Calculated properties

| formula | symmetry | case | measured | functional | remark | result |
|---|---|---|---|---|---|---|
| CaYPS | No. 47 | with -1.6% equibiaxial strain parallel to (100) in the ordered crystal's frame | - | PBEsol | - | density of states within about 0.4 eV of the Fermi level 0.050 states/eV per atom |
| Ti<sub>2</sub>SiGe(010) surface | No. 12 | d<sub>slab</sub> = 7.3 Å | - | PBEsol | doubtful: it includes the strain energy of another functional's geometry | surface energy 1.9 J/m2 |
| ZrSeTe | No. 187 | neutral tellurium-on-selenium antisite defect (TeSe), 24 atoms per supercell, pure elements as reference | - | PBE+D3(BJ) | - | defect formation energy 0.6 eV |
| nickel monoaluminide (NiAl) | No. 198 | - | NiAl (Pm-3m): density 5.9 g/cm³ (298 K) | PBE | - | lattice constant a 4.628 Å; density 5.739 g/cm³; mean distance to the nearest neighbour 2.416 Å; shortest distance between two atoms 2.416 Å |
| cadmium germanium nitride (CdGeN<sub>2</sub>) | No. 156 | (11-20) surface plane, d<sub>slab</sub> = 4.9 Å | - | WC | - | calculated smallest direct gap 0.296 eV |
| Na<sub>4</sub>Zn<sub>4</sub>SiCSe<sub>2</sub> | No. 107 | - | - | MACE-MPA-0 (machine-learned potential) | - | energy of formation -0.2 eV/atom |
| KRbSeBr<sub>6</sub> | No. 119 | - | - | PBE | - | energy of mixing from K2SeBr6 and Rb2SeBr6 in the Fm-3m structure 0.580 meV/atom |
| PtCdPb(100) surface | No. 129 | d<sub>slab</sub> = 11.8 Å | - | PBE | - | mean distance to the nearest neighbour 2.771 Å; distance between the film's outermost nuclei 10.08 Å; shortest distance between two atoms 2.696 Å |
| Fe<sub>2</sub>CoNi | No. 51 | - | - | MACE-MPA-0 (machine-learned potential) | - | shear modulus (Hill average) 51.96 GPa; Young's modulus (Hill average) 139.7 GPa; Poisson's ratio (Hill average) 0.344; longitudinal speed of sound in a polycrystal 5.139 km/s; transverse speed of sound in a polycrystal 2.506 km/s; elastic Debye temperature 371.3 K |
| V3Co2NiSi3 | P3m1 | Mn substituting for Ni, 1 in 4 | - | PBE | - | substitution energy -0.3 eV |
| ZnAl<sub>3</sub>C<sub>3</sub>(11-20) surface | No. 160 | d<sub>slab</sub> = 8.4 Å | - | r2SCAN | - | density of states within about 0.2 eV of the Fermi level 0.375 states/eV per atom |
| Sc<sub>2</sub>InAl<sub>3</sub>N<sub>6</sub> | No. 157 | - | - | PET-OMat-S+D3(BJ) (machine-learned potential) | without LO-TO splitting | top optical phonon 705 cm-1 |